First-principles data

r2SCAN meta-GGA gives Rb$_3$NaAg$_2$H$_6$ (P$\bar{3}$m1, #164) an in-plane (ab) electron effective mass of 0.80 mₑ and a c-axis electron effective mass of 2.4 mₑ.

r2SCAN meta-GGA gives Bi$_2$GaTaO$_7$ (Imma, #74) a mean Bader basin volume V$_{Bader}$ of Bi of 17.0 Å³, a mean Bader basin volume V$_{Bader}$ of Ga of 7.4 Å³, a mean Bader basin volume V$_{Bader}$ of Ta of 9.0 Å³ and a mean Bader basin volume V$_{Bader}$ of O of 13.0 Å³.

r2SCAN meta-GGA gives Nb$_6$MnGa (Pm$\bar{3}$, #200) a V/N of 17 Å^3/atom.

r²SCAN+U predicts that Bi$_2$MnF$_{12}$ (P1, #1) has a m$_e$* at 13° from a of 2.1 mₑ, an electron effective mass at 3° from [111] of 2.8 mₑ and an electron effective mass at 26° from the b axis of 30 mₑ.

r2SCAN meta-GGA gives SrNb$_2$Ir$_2$ (I4/mmm, #139) a shear modulus G of 56.7 GPa, an E of 150 GPa, a Poisson's ratio of 0.32, a density ρ of 10.3 g/cc, an inverse volume compressibility of 139 GPa and a universal anisotropy of 0.18.

r²SCAN+rVV10 gives ScTaS$_4$ (P2/m, #10) an elastic modulus c$_{46}$ of -3.2 GPa.

r2SCAN meta-GGA gives Zr$_2$IrCu (Fm$\bar{3}$m, #225) a density of states at the Fermi level of 0.78 per eV per atom.

r2SCAN meta-GGA predicts that La$_2$Zn$_4$Al$_3$Sn (P$\bar{4}$m2, #115) has an optical absorption per unit volume of a small spherical particle in water between 400 and 700 nm of 12 μm²/μm³ and an optical absorption per unit volume of a small spherical particle in water between 700 and 1350 nm of 4.4 μm²/μm³.

r2SCAN meta-GGA gives Ta$_5$Al (Cmmm, #65) a CIE 1976 lightness of 81, an a* of -1, a CIELAB yellow-blue coordinate b* of 6 and a C* of 6.

r2SCAN meta-GGA predicts that CaIn$_2$O$_4$ (Fd$\bar{3}$m, #227) has an elastic modulus c$_{11}$ of 167 GPa, an elastic modulus c$_{12}$ of 121 GPa and an elastic modulus c$_{44}$ of 61.3 GPa.

r²SCAN+rVV10 predicts that Tl$_6$SI$_4$ (P4/mnc, #128) has an in-plane (ab) electron effective mass of 0.55 mₑ and a c-axis electron effective mass of 0.14 mₑ.

r²SCAN+rVV10 gives C10H12CdO8 (C2/c) a calculated lowest direct bandgap of 3.68 eV.

r²SCAN+rVV10 predicts that BaB$_2$Te$_2$S$_6$ (P$\bar{1}$, #2) has a m*$_h$ (5° off [01$\bar{1}$]) of 1.2 mₑ, a hole effective mass at 32 degrees from the crystallographic a direction of 1.8 mₑ and a m*$_h$ (13° off [1$\bar{1}$0]) of 3.7 mₑ.

r2SCAN meta-GGA predicts that La2MnNiSi4 (Amm2) has an elastic modulus c$_{44}$ of 78.6 GPa, an elastic modulus c$_{55}$ of 69.4 GPa and an elastic modulus c$_{66}$ of 66.5 GPa.

r2SCAN meta-GGA gives Cu5GaSi (Cmcm) a density of states at the Fermi level of 0.24 per eV per atom.

r²SCAN+rVV10 predicts that SrZrSb$_2$ (R3m, #160) has a V/N of 30 Å^3/atom.

HSE06 hybrid DFT predicts that Rb$_2$HfSe$_3$ (Cmcm, #63) has a calculated VBM–CBM gap of 2.3 eV.

r2SCAN meta-GGA gives Hf2GeAs (R-3m) an interband contribution to ε$_2$ at 3 eV of 16 and an interband contribution to ε$_2$ at 5 eV of 14.

r²SCAN+U gives LaW$_8$O$_{24}$ (I4/mmm, #139) a first-neighbor distance r(W–O) of 1.89 Å and a first-neighbor distance r(La–O) of 2.63 Å.

r2SCAN meta-GGA predicts that LiLa(CO$_3$)$_2$ (C2/c, #15) has an elastic modulus c$_{11}$ of 148 GPa, an elastic modulus c$_{12}$ of 84.1 GPa, an elastic modulus c$_{13}$ of 74.7 GPa, an elastic modulus c$_{22}$ of 144 GPa, an elastic modulus c$_{23}$ of 77.5 GPa and an elastic modulus c$_{33}$ of 141 GPa.

r2SCAN meta-GGA gives BaCa$_2$Au$_4$ (Immm, #71) a barium 5d density of states at the Fermi energy per eV per barium atom of 0.54, a calcium 3d density of states at the Fermi energy per eV per calcium atom of 0.30 and a gold 5d density of states at the Fermi energy per eV per gold atom of 0.033.

r2SCAN meta-GGA predicts that La$_2$Ni$_3$Ge$_5$ (Ibam, #72) has a CIE 1976 lightness of 76, an a* of 0.00, a CIELAB yellow-blue coordinate b* of 3 and a C* of 3.

r2SCAN meta-GGA predicts that Ca2Cu4GeSb3 (P-4m2) has a Fermi-level DOS including spin-orbit effects of 0.28 per eV per atom.

r²SCAN+rVV10 predicts that Na2ReCl6 (R-3) has an elastic modulus c$_{11}$ of 38.5 GPa, an elastic modulus c$_{12}$ of 13.2 GPa, an elastic modulus c$_{13}$ of 7.2 GPa, an elastic modulus c$_{33}$ of 20.2 GPa, an elastic modulus c$_{44}$ of 7.5 GPa and an elastic modulus c$_{14}$ of 0.4 GPa.

r²SCAN+rVV10 gives Co$_2$NbSe$_3$ (P2$_1$/m, #11) a V/N of 20 Å^3/atom.

r2SCAN meta-GGA gives Gd4Si3S12 (P21/c) a magnetic moment per atom of 0.7 Bohr magnetons per atom.

r2SCAN meta-GGA predicts that ScZrNi (Pnma, #62) has an interband contribution to ε$_2$ at 3 eV of 17 and an interband contribution to ε$_2$ at 5 eV of 8.4.

r2SCAN meta-GGA predicts that W$_3$TeO$_{12}$ (P1, #1) has an elastic modulus c$_{24}$ of 33.3 GPa, an elastic modulus c$_{25}$ of 0.0 GPa, an elastic modulus c$_{26}$ of 0.6 GPa, an elastic modulus c$_{34}$ of 20.5 GPa, an elastic modulus c$_{35}$ of -0.5 GPa and an elastic modulus c$_{36}$ of 1.7 GPa.

r2SCAN meta-GGA gives Sc$_3$Ir$_4$Zn (R$\bar{3}$m, #166) an interband contribution to ε$_2$ at 0.5 eV of 47, an interband contribution to ε$_2$ at 0.75 eV of 13, an interband contribution to ε$_2$ at 1 eV of 34, an interband contribution to ε$_2$ at 1.25 eV of 31, an interband contribution to ε$_2$ at 1.5 eV of 21 and an interband contribution to ε$_2$ at 2 eV of 15.

r²SCAN shifted to the HSE06 gap gives Rb$_3$LiCu$_2$F$_9$ (P$\bar{3}$m1, #164) a n(E ⊥ c) at 589 nm of 1.64 and a n$_c$(589 nm) of 1.63.

r²SCAN+U predicts that RbK₄Np₃O₁₂ (I4/mmm, No. 139) has a first-neighbor distance r(Np–O) of 1.83 Å, a first-neighbor distance r(Rb–O) of 2.55 Å and a first-neighbor distance r(K–O) of 3.10 Å.

r2SCAN meta-GGA gives Zr$_6$PdIn$_2$ (P$\bar{6}$2m, #189) a V/N of 22 Å^3/atom.